Compound & Case & Method & Remark & Sb–Cl bond length [angstrom] & Sb–Te bond length [angstrom] & Antimony–oxygen bond distance to the surface [angstrom] & Perpendicular height above the outermost heavy atom of the adsorbate-free substrate [angstrom] \\
\hline
α-cristobalite SiO2(101) with 4.9 single silanols per nm² & Sb atom (in C3H9ClSbSiTe; bonded to Cl and Te, and to O of the surface) of the adsorbed product of the step O-SbCl2* + Te(SiMe3)2 → O-SbCl(Te(SiMe3))* + SiMe3Cl (earlier: SbCl3 binds at O-H and loses Cl as HCl), coverage 0.61 per nm² & r2SCAN+rVV10 & the product may have lower forms & 2.39 & 2.80 & 1.95 & 1.3 \\